Task: estimate the OFR2 result for L12 AgCu<sub>3</sub> (#221) (remark: doubtful).
Answer: Fermi velocity averaged over the Fermi surface 8.520 10⁵ m/s